CdMnO2 (R-3m), +2.4% biaxial strain in the (0001) plane, other dimensions held by AM05 -> mean Fermi velocity 2.413 10⁵ m/s, largest spin moment on one atom 4.164 μB
AgPt3 (Cmmm), ε_[001] = -1.5%, uniaxial by PBE+SOC (remark: doubtful) -> mean Fermi velocity 4.165 10⁵ m/s
B2 AlCo by GGA-PBE (remark: doubtful) -> mean Fermi velocity 2.777 10⁵ m/s
YCl (R-3m) by rev-vdW-DF2 -> mean Fermi velocity 0.918 10⁵ m/s
ZrLaBr2 (R3m), under biaxial strain of +1% in the (0001) plane, other dimensions fixed by DFT-LDA -> mean Fermi velocity 1.048 10⁵ m/s, energy relative to the unstrained cell 1.694 meV/atom, mean in-plane stress, positive in tension 0.862 GPa
NiBN2 (P-6m2), lattice fixed to that of FeBN2 by rev-vdW-DF2 (remark: doubtful) -> mean Fermi velocity 3.530 10⁵ m/s
Al2RuCo (P4/mmm) by GGA-PBEsol (remark: doubtful) -> mean Fermi velocity 3.718 10⁵ m/s
AlMg (Pm-3m) by SCAN (remark: doubtful) -> mean Fermi velocity 13.52 10⁵ m/s
TiO (P42/mmc), 10 GPa by DFT-LDA -> mean Fermi velocity 2.108 10⁵ m/s
B11 AgTi by TPSS (remark: doubtful) -> mean Fermi velocity 3.715 10⁵ m/s
B2 AlIr (Pm-3m), 2 GPa by vdW-DF-C09 -> mean Fermi velocity 4.495 10⁵ m/s
PbBi2Ba (P4/mmm) by WC (remark: doubtful) -> mean Fermi velocity 6.023 10⁵ m/s